{"formula": "Fe2PtPd", "sg": "No. 47", "case": "(110) surface, thickness t = 4.3 Å", "xc": "DFT-PBEsol", "DOS near E_F (about ±0.2 eV) [states/eV per atom]": 0.895, "spin polarization around the Fermi energy [%]": -63.98, "highest spin moment of any atom [μB]": 2.970}